With r²SCAN, we obtain for Sc2PdS (Cmcm) a nearest neighbours (Sc–S) of 2.59 Å and a nearest neighbours (Sc–Pd) of 2.67 Å.
With r²SCAN, we obtain for Hf2PtSi2 (P4/mbm) a nearest neighbours (Si–Si) of 2.33 Å, a nearest neighbours (Pt–Si) of 2.49 Å and a nearest neighbours (Hf–Si) of 2.70 Å.
With r²SCAN, we obtain for ordered Sr3Mg1.5Zn0.5 (P2_1/m, no. 11) a nearest neighbours (Mg–Mg) of 3.23 Å, a nearest neighbours (Sr–Zn) of 3.25 Å and a nearest neighbours (Sr–Mg) of 3.46 Å.
Calculations on Ra2PrNbO6 (C2/m) with r²SCAN yield a nearest neighbours (Nb–O) of 2.01 Å, a nearest neighbours (Pr–O) of 2.38 Å and a nearest neighbours (Ra–O) of 2.88 Å.
With r²SCAN, we obtain for MnSb3 (Pnma) a nearest neighbours (Mn–Sb) of 2.75 Å.
With r²SCAN, we obtain for Cu3Pd4Ni (P4/mmm, no. 123) a nearest neighbours (Ni–Pd) of 2.58 Å and a nearest neighbours (Pd–Cu) of 2.58 Å.
Calculations on MgGd3O (Pm-3m, no. 221) with r²SCAN yield a nearest neighbours (Gd–O) of 2.44 Å and a nearest neighbours (Gd–Mg) of 3.46 Å.
With r²SCAN+U+rVV10, we obtain for RbKFe2Cl8 (C2/m) a nearest neighbours (Fe–Cl) of 2.20 Å, a nearest neighbours (K–Cl) of 3.16 Å and a nearest neighbours (Rb–Cl) of 3.29 Å.
With r²SCAN, we obtain for K2OsO4 (potassium osmate) (C2/m, no. 12) a nearest neighbours (Os–O) of 1.79 Å and a nearest neighbours (K–O) of 2.68 Å.
With r²SCAN, we obtain for GaAuFr (Cmce, no. 64) a nearest neighbours (Au–Ga) of 2.48 Å and a nearest neighbours (Fr–Au) of 3.79 Å.
Calculations on Sn5In7 (Pmm2, no. 25) with r²SCAN yield a nearest neighbours (In–In) of 3.19 Å and a nearest neighbours (Sn–Sn) of 3.19 Å.
With r²SCAN+U, we obtain for VPO4 (vanadium(III) phosphate) (Pnma, no. 62) a nearest neighbours (P–O) of 1.52 Å and a nearest neighbours (V–O) of 1.92 Å.
Calculations on ZrScLa2P4 (P2/m, no. 10) with r²SCAN yield a nearest neighbours (Zr–P) of 2.71 Å, a nearest neighbours (Sc–P) of 2.72 Å and a nearest neighbours (La–P) of 2.95 Å.
With r²SCAN, we obtain for Ga3Rh4Y (R-3m, no. 166) a nearest neighbours (Rh–Ga) of 2.46 Å and a nearest neighbours (Y–Rh) of 2.79 Å.
Calculations on AuKP2 (C2/c, no. 15) with r²SCAN yield a nearest neighbours (P–P) of 2.20 Å, a nearest neighbours (Au–P) of 2.37 Å and a nearest neighbours (K–Au) of 3.20 Å.
Calculations on Au12CuPd3 (P4/mmm, no. 123) with r²SCAN yield a nearest neighbours (Au–Au) of 2.82 Å, a nearest neighbours (Cu–Au) of 2.82 Å and a nearest neighbours (Pd–Au) of 2.87 Å.
With r²SCAN+rVV10, we obtain for SnSr3Br8 (C222, no. 21) a nearest neighbours (Sn–Br) of 2.98 Å and a nearest neighbours (Sr–Br) of 3.02 Å.
With r²SCAN, we obtain for Pt4MoV (P4/mmm, no. 123) a nearest neighbours (V–Pt) of 2.68 Å and a nearest neighbours (Mo–Pt) of 2.74 Å.
Calculations on C12H14CoN4O6S2 (P2_1/c, no. 14) with r²SCAN+rVV10 yield a nearest neighbours (Co–N) of 2.03 Å.
Calculations on MgCe3Rb3S8 (R-3m, no. 166) with r²SCAN+rVV10 yield a nearest neighbours (Mg–S) of 2.70 Å, a nearest neighbours (Ce–S) of 2.75 Å and a nearest neighbours (Rb–S) of 3.30 Å.
With r²SCAN, we obtain for SnSr2Si2 (Cmmm, no. 65) a nearest neighbours (Si–Si) of 2.38 Å, a nearest neighbours (Sn–Si) of 3.01 Å and a nearest neighbours (Sr–Si) of 3.25 Å.
Calculations on VErCsBr6 (P312, no. 149) with r²SCAN+U+rVV10 yield a nearest neighbours (V–Br) of 2.66 Å, a nearest neighbours (Er–Br) of 2.76 Å and a nearest neighbours (Cs–Br) of 3.56 Å.
With r²SCAN, we obtain for Li4YTaO6 (C2) a nearest neighbours (Ta–O) of 1.98 Å, a nearest neighbours (Li–O) of 2.02 Å and a nearest neighbours (Y–O) of 2.23 Å.
Calculations on TiMnLiO4 (C2/c, no. 15) with r²SCAN+U yield a nearest neighbours (Mn–O) of 1.91 Å, a nearest neighbours (Ti–O) of 1.93 Å and a nearest neighbours (Li–O) of 1.96 Å.
Calculations on AuHf4C2N (R-3m, no. 166) with r²SCAN yield a nearest neighbours (Hf–C) of 2.27 Å, a nearest neighbours (Hf–N) of 2.31 Å and a nearest neighbours (Hf–Au) of 2.92 Å.
With r²SCAN, we obtain for NbZr2Y3N6 (C2/m, no. 12) a nearest neighbours (Nb–N) of 2.28 Å, a nearest neighbours (Zr–N) of 2.28 Å and a nearest neighbours (Y–N) of 2.40 Å.
Calculations on WCs2F6 (P-3m1, no. 164) with r²SCAN+U yield a nearest neighbours (W–F) of 1.98 Å and a nearest neighbours (Cs–F) of 3.13 Å.
With r²SCAN, we obtain for Sn2GaY2 (C2/m, no. 12) a nearest neighbours (Ga–Sn) of 2.68 Å and a nearest neighbours (Y–Ga) of 2.92 Å.
With r²SCAN, we obtain for Ca2Ge3 (Cmcm, no. 63) a nearest neighbours (Ge–Ge) of 2.49 Å and a nearest neighbours (Ca–Ge) of 3.03 Å.
With r²SCAN, we obtain for Hf4CoN2 (Cmcm) a nearest neighbours (Hf–N) of 2.23 Å and a nearest neighbours (Hf–Co) of 2.53 Å.
With r²SCAN, we obtain for GaPd6Sr2Si (C2/m, no. 12) a nearest neighbours (Pd–Si) of 2.36 Å, a nearest neighbours (Pd–Ga) of 2.51 Å and a nearest neighbours (Sr–Pd) of 3.13 Å.
Calculations on AgInPoSe (I212121) with r²SCAN+rVV10 yield a nearest neighbours (Ag–Se) of 2.62 Å, a nearest neighbours (In–Se) of 2.64 Å and a nearest neighbours (In–Po) of 2.86 Å.